Simulation summary

SiClI3(a) → SiClI2(a) + I(a) on the Si-terminated (112) face of the tetragonal polymorph of MoSi2 by optB88-vdW//rev-vdW-DF2 (remark: the same calculation in rev-vdW-DF2 missed its lab check; the saddle is mainly another motion than the bond's breaking; further bonds break past the saddle) => energy of the transition state relative to the gas-phase reactant -1.96 eV
reaction Ru(EtCp)(dmpd)* → Ru(cyclo[C(CHCH3)CHCHCHCH])(dmpd)* + H* on Ru(0001) precovered with 3.8 NH per nm², 1.59 nm² cell, dmpd: 2,4-dimethylpentadienyl by optB88-vdW//rev-vdW-DF2 (remark: the same calculation in rev-vdW-DF2 missed its lab check on clean surfaces' barriers; any barrier to entering the layer is left out) => energy of the transition state relative to the gas-phase reactant -0.23 eV